Simulation summary

Formula	Symmetry	Case	Theory	Result
Nb3CN2	P21	-	DFT-LDA	density of electronic states g(E) within roughly 0.4 eV on either side of the Fermi level 0.354 states/eV per atom
rhombohedral Ca3Cu4	No. 148	Fe_Cu (site 1 of 3), 1 out of 16	rMS-RPBEl	density of electronic states g(E) within roughly 0.4 eV on either side of the Fermi level 0.434 states/eV per atom; spin polarization near E_F -3.68 %; net μ_spin per cell 2.175 μB; largest on-site spin moment 2.429 μB
CuInGe2O6	R3	Al substituting for Ge (site 1 of 2), 1 in 8	SOGGA	density of electronic states g(E) within roughly 0.4 eV on either side of the Fermi level 0.661 states/eV per atom
orthorhombic Y-124	No. 65	Co_Cu (site 1 of 2), with 25% cobalt	AM05	density of electronic states g(E) within roughly 0.4 eV on either side of the Fermi level 0.374 states/eV per atom; spin polarization near E_F -40.16 %
tetragonal SrPd2P4	No. 139	-	DFT (PBEsol)	density of electronic states g(E) within roughly 0.4 eV on either side of the Fermi level 0.230 states/eV per atom; shear modulus (VRH average) 35.68 GPa; E_VRH 96.20 GPa; elastic constant C11 189.5 GPa; elastic constant C12 51.80 GPa; elastic constant C13 77.88 GPa
tetragonal Ta5WAu2	No. 115	-	r2SCAN+SOC	density of electronic states g(E) within roughly 0.4 eV on either side of the Fermi level 1.018 states/eV per atom
Ti2Rh	Cmcm	neutral Rh vacancy, 36-atom cell	r2SCAN meta-GGA	density of electronic states g(E) within roughly 0.4 eV on either side of the Fermi level 0.848 states/eV per atom
orthorhombic Cu3AsS4	No. 31	-	optPBE-vdW	density of electronic states g(E) within roughly 0.4 eV on either side of the Fermi level 0.202 states/eV per atom
tau-Co23B6	-	-	r2SCAN+rVV10	density of electronic states g(E) within roughly 0.4 eV on either side of the Fermi level 0.906 states/eV per atom; spin polarization near E_F -61.75 %; largest on-site spin moment 2.230 μB
monoclinic La6GeTe3S2	No. 12	-	SCAN+rVV10	density of electronic states g(E) within roughly 0.4 eV on either side of the Fermi level 0.442 states/eV per atom
Pd2Te3	R-3m	-	vdW-DF2	density of electronic states g(E) within roughly 0.4 eV on either side of the Fermi level 0.558 states/eV per atom
Ti6Bi2As	P31m	-	r2SCAN meta-GGA	density of electronic states g(E) within roughly 0.4 eV on either side of the Fermi level 0.880 states/eV per atom
rhombohedral RuPdSi4	No. 166	neutral V_Ru, 24-atom host supercell	r2SCAN meta-GGA	density of electronic states g(E) within roughly 0.4 eV on either side of the Fermi level 0.329 states/eV per atom
Ti2TaB6	P6/mmm	-	r2SCAN meta-GGA	density of electronic states g(E) within roughly 0.4 eV on either side of the Fermi level 0.214 states/eV per atom
orthorhombic LaIrZn	No. 62	-	HSE06 hybrid DFT	density of electronic states g(E) within roughly 0.4 eV on either side of the Fermi level 0.410 states/eV per atom
A15 Nb3Pt	-	-	DFT (PBEsol)	density of electronic states g(E) within roughly 0.4 eV on either side of the Fermi level 1.094 states/eV per atom